We ran HSE06 on Cs2CoF5 (Cmmm) and found that its largest local moment is 3.16 μ_B, its magnetic polarization J is 0.00 T and its energy of the lowest non-ferromagnetic order relative to the ferromagnetic state is -47 meV per magnetic atom.
When Cs2AgAlF6 (R-3m) is calculated with r²SCAN, the magnetic moment is 0.00 μB per atom.
We ran r²SCAN+rVV10 on Bi2GeTe4 (R-3m) and found that its magnetic moment is 0.00 μB per atom.
We ran r²SCAN on Mn7GaN2 (P4/mmm) (remark: the magnetic order is undecided) and found that its largest local moment is 4.20 μ_B, its magnetic polarization J is 0.92 T, its magnitude of the spin polarisation P at the Fermi energy is 45 % and its energy of the lowest non-ferromagnetic order relative to the ferromagnetic state is -96 meV per magnetic atom. As measured, Mn3.5Ga0.5N (alloy, perovskite, Pm-3m) has a saturation moment per atom of 0.143 μB (0 K).
When Sc2CuSi2 (C2/m) is calculated with r²SCAN (remark: the magnetic order is undecided), the magnetic moment is 0.08 μB per atom.
We ran r²SCAN+U on Ca3Bi2Te6 (R-3m) and found that its calculated density is 5.71 g/cm³ and its energy relative to the most stable decomposition products is 15 meV atom⁻¹.
We ran r²SCAN on the (001) surface plane of Ta4BeB3 (Amm2) and found that its surface formation energy is 3.88 J m-2.
When W3Mo (Fm-3m) is calculated with r²SCAN, the bulk elastic modulus is 309 GPa.